Computed values

## a-Zr0.6Ge0.4O2/4H-SiC interface
r2SCAN with hybrid band edges results
remark: a learned potential made the glass
valence band offset (VBO, barrier for holes): 2.58 eV

## Re3Ru on an a-Al2O3 substrate
r2SCAN with HSE06 band edges results
remark: a learned potential made the glass; doubtful
Schottky barrier to the valence band: 4.101 eV

## monolayer Bi2Se3 on Al(110)
r2SCAN+rVV10 with HSE06 band edges results
remark: the sheet didn't stay whole; this method failed a lab check: a barrier's change between two contacts, against spectra
Schottky barrier to the valence band: 1.648 eV

## crystalline Ru3Ir on an a-HfO2 substrate, interfacial oxygen 4.5 nm⁻²
r2SCAN with HSE06 band edges results
remark: a learned potential made the glass; doubtful
Schottky barrier to the valence band: 2.735 eV

## Mo3Ag on an a-Al2O3 substrate
r2SCAN with HSE06 band edges results
remark: a learned potential made the glass; doubtful
Schottky barrier to the valence band: 4.38 eV

## a-Hf0.7Ti0.3O2/4H-SiC interface
r2SCAN with hybrid band edges results
remark: a learned potential made the glass
valence band offset (VBO, barrier for holes): 1.987 eV

## largely disordered Cr3Ba on an a-HfO2 substrate, interfacial oxygen 7 nm⁻²
r2SCAN with HSE06 band edges results
remark: a learned potential made the glass; doubtful
Schottky barrier to the valence band: 4.601 eV

## largely disordered Ni3Tl on an a-HfO2 substrate, interfacial oxygen 2 nm⁻²
r2SCAN with HSE06 band edges results
remark: a learned potential made the glass; doubtful
Schottky barrier to the valence band: 3.328 eV

## crystalline Zr3AlN4 on amorphous Al2O3 with 7 O/nm² between them
r2SCAN with HSE06 band edges results
remark: a learned potential made the glass; doubtful
Schottky barrier to the valence band: 3.806 eV

## amorphous Be0.7La0.3O1.15 on 4H-SiC
r2SCAN with hybrid band edges results
remark: a learned potential made the glass
valence band offset (VBO, barrier for holes): 2.023 eV

## a-Ga0.6Hf0.4O1.7/GaN interface
r2SCAN with hybrid band edges results
remark: a learned potential made the glass
valence band offset (VBO, barrier for holes): 1.124 eV

## a-Zr0.8Ga0.2O1.9/GaN interface
r2SCAN with hybrid band edges results
remark: a learned potential made the glass
valence band offset (VBO, barrier for holes): 1.121 eV

## crystalline TaWN2 on an a-ZrO2 substrate, interfacial oxygen 7 nm⁻²
r2SCAN with HSE06 band edges results
remark: a learned potential made the glass; doubtful
Schottky barrier to the valence band: 3.189 eV

## Ta3Ti on an a-ZrO2 substrate
r2SCAN with HSE06 band edges results
remark: a learned potential made the glass; doubtful
Schottky barrier to the valence band: 4.075 eV

## crystalline Mo3Au on an a-ZrO2 substrate, interfacial oxygen 4.5 nm⁻²
r2SCAN with HSE06 band edges results
remark: a learned potential made the glass; doubtful
Schottky barrier to the valence band: 3.221 eV

## monolayer BiOBr on Td-WTe2
r2SCAN+rVV10 with HSE06 band edges results
remark: this method failed a lab check: a barrier's change between two contacts, against spectra
Schottky barrier to the valence band: 3.279 eV

## CrNi on an a-HfO2 substrate
r2SCAN with HSE06 band edges results
remark: a learned potential made the glass; doubtful
Schottky barrier to the valence band: 3.666 eV

## crystalline Ni3Ta on an a-ZrO2 substrate, interfacial oxygen 2 nm⁻²
r2SCAN with HSE06 band edges results
remark: a learned potential made the glass; doubtful
Schottky barrier to the valence band: 3.717 eV

## largely disordered IrSc on an a-ZrO2 substrate, interfacial oxygen 4.5 nm⁻²
r2SCAN with HSE06 band edges results
remark: a learned potential made the glass; doubtful
Schottky barrier to the valence band: 4.079 eV

## Zr3Nb on an a-HfSiO4 substrate
r2SCAN with HSE06 band edges results
remark: a learned potential made the glass; doubtful
Schottky barrier to the valence band: 4.882 eV

## Al3Zr on an a-ZrO2 substrate
r2SCAN with HSE06 band edges results
remark: a learned potential made the glass; doubtful
Schottky barrier to the valence band: 4.176 eV

## fcc Pt(100) deposited on orthorhombic PdSe2(001)
r2SCAN+rVV10 with HSE06 band edges results
remark: this method failed a lab check: a barrier's change between two metals on one substrate
Schottky barrier to the valence band: 0.34 eV

## a-Si0.8Hf0.2O1.71N0.19/GaN interface
r2SCAN with hybrid band edges results
remark: a learned potential made the glass
valence band offset (VBO, barrier for holes): 1.135 eV

## largely disordered AuCa on an a-HfSiO4 substrate, interfacial oxygen 2 nm⁻²
r2SCAN with HSE06 band edges results
remark: a learned potential made the glass; doubtful
Schottky barrier to the valence band: 5.09 eV

## Ti3Tl on an a-HfO2 substrate
r2SCAN with HSE06 band edges results
remark: a learned potential made the glass; doubtful
Schottky barrier to the valence band: 4.187 eV

## crystalline NbZr on an a-ZrO2 substrate, interfacial oxygen 7 nm⁻²
r2SCAN with HSE06 band edges results
remark: a learned potential made the glass; doubtful
Schottky barrier to the valence band: 4.131 eV

## a-Hf0.8Ca0.2O1.8/GaN interface
r2SCAN with hybrid band edges results
remark: a learned potential made the glass
valence band offset (VBO, barrier for holes): 1.229 eV

## largely disordered Mg on amorphous HfO2 with 4.5 O/nm² between them
r2SCAN with HSE06 band edges results
remark: a learned potential made the glass; doubtful
Schottky barrier to the valence band: 4.593 eV

## a-Er0.5Ga0.5O0.91N0.39/4H-SiC interface
r2SCAN with hybrid band edges results
remark: a learned potential made the glass; 4f levels left out
valence band offset (VBO, barrier for holes): 1.129 eV

## crystalline RhW on an a-Al2O3 substrate, interfacial oxygen 7 nm⁻²
r2SCAN with HSE06 band edges results
remark: a learned potential made the glass; doubtful
Schottky barrier to the valence band: 3.07 eV

## largely disordered RuZr on an a-HfO2 substrate, interfacial oxygen 4.5 nm⁻²
r2SCAN with HSE06 band edges results
remark: a learned potential made the glass; doubtful
Schottky barrier to the valence band: 4.061 eV

## a-Al0.9Si0.1O1.13N0.28/GaN interface
r2SCAN with hybrid band edges results
remark: a learned potential made the glass
valence band offset (VBO, barrier for holes): 0.621 eV